Simulation summary

## interstitial Si near the interface of SiO2 on Si(001) (model 3), a-SiO₂, 2.3 Å from interface 1, bonding 2 O + 2 Si (charge +2) / 3 Si (charge -2)
TASK results
remark: one site in one model; one charge is only metastable; its depth differs with its charge; the same calculation in HSE06 missed its lab check
Et − Ev (-1/-2), Si: 2.08 eV

## interstitial H near the interfaces of the HfO₂/SiO₂ stack on Si(110), Δz = 3.4 Å into Si from interface 1 (top (110) face, Si against SiO₂), 2 Si bonded in the +1 state, 1 Si in the -1 state
r2SCAN results
remark: one site in one model; a metastable level in HSE06; the same calculation in HSE06 missed its lab check
Et − Ev (+1/0), Si: 0.57 eV

## near-interfacial P_Si defect with H incorporated in HfO₂-on-Si(001), interface 1 (HfO₂ on the upper Si(001) face), 0.4 Å into the Si
HISS results
remark: one site in one model; a metastable level in HSE06; the passivant doesn't stay bonded at the defect; includes a wider rearrangement of the stack; the same calculation in HSE06 missed its lab check
Et − Ev (+2/+1), Si: 1.41 eV

## single Si vacancy in the near-interface region of Al₂O₃ on (001)-oriented Si, 4.6 Å into the Si from interface 2, the lower (001) face of Si against Al2O3, at a site bonded to 4 Si
HSE06 results
remark: one site in one model; a nearby site is lower; a lower state of another sort isn't counted; not converged with the cell's size; this method missed its lab check
Et − Ev (-1/-2), Si: 0.86 eV
EC − Et (-1/-2, Si): 0.27 eV
ε(-1/-2) − E_VBM, a-Al₂O₃: 4.27 eV
trap depth below the conduction band of amorphous Al₂O₃, -1/-2 transition: 1.17 eV

## single Si vacancy in the near-interface region of Si₄O₅N₂ on (001)-oriented Si, 0.6 Å deep in the Si from interface 2, site with 2 O and 2 Si bonds
HISS results
remark: one site in one model; a nearby site is lower; a lower state of another sort isn't counted; the defect moves or rebonds away from this site; includes a wider rearrangement of the stack; its rebonding leaves an atom further out short of a bond; the same calculation in HSE06 missed its lab check
Et − Ev (0/-2), Si: 1.32 eV

## an N vacancy with added H near the interface of Si3N4 on Si(001), 3.7 Å into the amorphous Si3N4 from interface 1
TASK results
remark: one site in one model; one charge is only metastable; the passivant doesn't stay bonded at the defect; its depth differs with its charge; the same calculation in HSE06 missed its lab check
Et − Ev (+2/+1), Si: -0.02 eV

## interstitial O near the interfaces of the Hf₀.₅Zr₀.₅O₂/SiO₂ stack on Si(001), within the amorphous SiO₂ layer, 0.9 Å from its boundary with the upper (001) face of Si (interface 1), q = +1: bound to 2 Si, q = -2: bound to 2 Si
TASK results
remark: one site in one model; one charge is only metastable; its rebonding leaves an atom further out short of a bond; the defect moves or rebonds away from this site; not converged with the cell's size; its depth differs with its charge; the same calculation in HSE06 missed its lab check
Et − Ev (+1/-2), Si: -0.37 eV
Et − Ev (-1/-2), Si: -1.60 eV